First-principles data

Task: estimate the r²SCAN+D3(BJ)+SOC result for the Cl_Se defect in hexagonal Mo3TaS6Se2 (space group No. 187) (substituted fraction x = 1/8).
Answer: density of electronic states g(E) within roughly 0.4 eV on either side of the Fermi level 0.132 states/eV per atom

Task: estimate the vdW-DF3-opt1 result for the (101) surface of tetragonal Mo-Cu-Al compound MoCuAl4 (space group No. 123) (6.7-Å-thick slab) (remark: doubtful: it includes the strain energy of another functional's geometry).
Answer: surface energy per unit area 1.14 J m⁻²

Task: estimate the r²SCAN result for the (100) surface of orthorhombic Pb2SSe (space group No. 31) (6.4-Å-thick slab).
Answer: surface energy per unit area 0.48 J m⁻²

Q: What does DFT-LDA give for the (100) surface of ZrNi2In5 (space group I4/mmm) (8.6 Å film)?
A: The vacuum work function is 4.32 eV.

Q: What does r²SCAN give for Cd6S5Se (space group C222)?
A: The average electron effective mass is 0.14 m0.

Q: What does HISS give for hexagonal RaPdO3 (radium palladium oxide) (space group No. 186)?
A: The computed largest spacing between adjacent energy levels near the Fermi level is 3.982 eV and the computed highest occupied to lowest unoccupied eigenvalue gap is 3.982 eV.

Q: What does r²SCAN give for the (100) surface of TaNb6Mo2 (space group C2/m) (14.6 Å film)?
A: The vacuum work function is 3.79 eV.

Q: What does HSE give for In3GaAsPSb2 (space group Amm2)?
A: The average volume per atom is 29.5 A^3/atom.

Q: What does PBEsol+DMFT give for the (110) surface of Mn2PtPd (space group Pmmm) (8.9 Å film) (remark: not the ground state)?
A: The maximum dynamically screened moment of a d shell in the paramagnetic state is 4.092 Bohr magnetons and the largest instantaneous d-electron local moment is 4.164 Bohr magnetons.

Q: What does r²SCAN give for the (100) surface of tetragonal IrCs2ClBr5 (space group No. 107) (7.4-Å-thick slab)?
A: The mean distance to the closest neighbouring atom is 2.705 Å, the separation of the film's two opposite outermost atomic planes is 7.062 Å and the shortest interatomic distance d_min is 2.350 Å.

Task: estimate the r²SCAN result for orthorhombic Ni-Fe-Cu compound Ni3Fe2Cu3 (space group No. 65).
Answer: computed Eg 0.00 eV

Q: What does DFT-LDA give for La2YCu3O6 (space group C2/m) (remark: doubtful: it includes the strain energy of another functional's geometry)?
A: The enthalpy of formation is -2.48 eV atom⁻¹.

Q: What does r²SCAN+rVV10 give for TaNbSn4 (space group I422)?
A: The average volume per atom is 22.1 A^3/atom.

Task: estimate the GGA-PBEsol result for tetragonal Zr2BiO2 (zirconium bismuth oxide) (space group No. 139).
Answer: density of electronic states g(E) within roughly 0.4 eV on either side of the Fermi level 0.331 states/eV per atom

Q: What does GGA-PBEsol give for triclinic Ta-Nb-W compound TaNbW4 (space group No. 2)?
A: The density of electronic states g(E) within roughly 0.4 eV on either side of the Fermi level is 0.453 states/eV per atom, the shear modulus (VRH average) is 125.7 GPa, the E_VRH is 327.8 GPa, the highest Γ-point phonon frequency of the simulation cell is 257.5 cm⁻¹, the ΔH_mix relative to TaW2 (Cmcm) and NbW2 (Cmcm) is 0.409 meV/atom and the polycrystalline Poisson's ratio ν (Hill average) is 0.304.

Task: estimate the r²SCAN+D3(BJ)-ATM result for the Cl_S defect (next to 2 In and 1 Sc) in monoclinic ScInS3 (scandium indium sulfide) (space group No. 9) (substituted fraction x = 1/18) (remark: doubtful).
Answer: net magnetic moment of the simulation cell (spin only) 0.000 Bohr magnetons and maximum local spin moment 0.000 Bohr magnetons